Computed values

| compound | system | method | remark | result |
|---|---|---|---|---|
| zb-GaN:Cr with Cr on 4.17% of cation sites | relaxed lattice parameters and positions (zero stress), one Ga46Cr2N48 SQS, no configurational averaging | r²SCAN+rVV10 | - | volume per cation site 22.67 Å^3; total magnetization of the cell, spin only, initialized ferromagnetically 6 Bohr magnetons |
| Ba- and Nb-codoped o-ZrO2 (Pca2₁), Ba at 3.12% and Nb at 6.25% of the cation sublattice | zero stress, single Zr29Nb2BaO64 SQS, lowest-energy unconstrained switching path found, 32 f.u. reversed | r²SCAN+rVV10 | - | volume per cation site (TS) 34.49 Å^3; calculated E_g (at the transition state) 3.7 eV |
| layered hexagonal phase of GaN containing beryllium at 8.33% and titanium at 8.33% of the cation sites, constrained to stay flat | relaxed lattice parameters and positions (zero stress), one Ga40Be4Ti4N48 SQS, no configurational averaging | r²SCAN+rVV10 | - | volume per cation site 21.80 Å^3; c/a 1.439 |
| V/N co-substituted polar orthorhombic ZrO2, V at 3.12% of the cation sublattice and N at 1.56% of the anion sublattice | relaxed lattice parameters and positions (zero stress), one Zr31VO63N SQS, no configurational averaging | r²SCAN+rVV10 | - | volume per cation site 33.86 Å^3; average polar distortion amplitude per anion, measured from the fluorite positions 0.276 angstrom |
| polar orthorhombic (Pca21) HfO2 with Ti on 12.5% of the cation sites | (111) film at +2% biaxial strain, one quasi-random Hf28Ti4O64 cell, uniform polarization reversal with the polar and spacer layers swapping roles | r²SCAN+rVV10 | - | volume per cation site (TS) 34.46 Å^3; calculated E_g (at the transition state) 3.7 eV |
| Hf0.75Zr0.25O2 (polar orthorhombic Pca2₁) doped with Sr on 3.12% of the cation sublattice and charge-balanced by vacancies on 1.56% of O sites | stress-free, one SQS (Hf23Zr8SrO63), homogeneous switching, polar layers become spacers and spacers become polar | r²SCAN+rVV10 | another path to the same state is lower | volume per cation site (TS) 35.69 Å^3; calculated E_g (at the transition state) 4.1 eV |
| Hf0.5Zr0.5O2 in the antipolar Pbca phase with La substituting on 6.25% of cation sites and O-site vacancies on 1.56% (compensating) plus 1.56% (uncompensated) of O sites | relaxed lattice parameters and positions (zero stress), one Hf15Zr15La2O62 SQS, no configurational averaging | r²SCAN+rVV10 | - | volume per cation site 33.80 Å^3 |
| wurtzite ZnO with Si on 2.08% of the cation sites and compensating vacancies on 2.08% of the cation sites | stress-free, one quasi-random Zn46SiO48 cell, uniform polarization reversal through the layered hexagonal structure | r²SCAN+rVV10 | - | volume per cation site (TS) 22.29 Å^3; c/a at the transition state 1.299; calculated E_g (at the transition state) 1.2 eV |
| polar orthorhombic (Pca21) HfO2 with Y on 6.25% of the cation sites and V on 6.25% of the cation sites | stress-free, one quasi-random Hf28Y2V2O64 cell, uniform polarization reversal with the polar and spacer layers swapping roles | r²SCAN+rVV10 | another path to the same state is lower | volume per cation site (TS) 35.24 Å^3; calculated E_g (at the transition state) 2.4 eV |
| layered hexagonal phase of Al0.75Sc0.25N with hafnium on 6.25% of the cation sites and a compensating cation-vacancy concentration of 2.08% of those sites, constrained to stay flat | epitaxially strained to the (0001) plane of the wurtzite phase at -2% biaxial strain, single Al32Sc12Hf3N48 SQS | r²SCAN+rVV10 | - | volume per cation site 20.55 Å^3; c/a 1.437; mean in-plane stress (tensile positive) -32.9 GPa |
| B1-phase AlN with Mg occupying 12.5% and Ge occupying 12.5% of cation sites | relaxed lattice parameters and positions (zero stress), one Al36Mg6Ge6N48 SQS, no configurational averaging | r²SCAN+rVV10 | - | volume per cation site 17.00 Å^3 |
| layered hexagonal phase of AlN containing lithium at 8.33% and silicon at 16.7% of the cation sites, constrained to stay flat | relaxed lattice parameters and positions (zero stress), one Al36Si8Li4N48 SQS, no configurational averaging | r²SCAN+rVV10 | - | volume per cation site 18.99 Å^3; c/a 1.248 |